Simulation summary

ωB97X-D3(BJ) predicts that gaseous PdCl2(cod) (name: dichloro(1,5-cyclooctadiene)palladium) has a Pd–Cl distance (center to ligand) of 2.268 angstrom, a minimum Pd–C distance between central atom and ligand of 2.196 angstrom, a longest center-to-ligand Pd–C distance of 2.217 angstrom, an angle Cl-Pd-Cl of 92 ° and a Cl-Pd-cod angle of 134 degrees.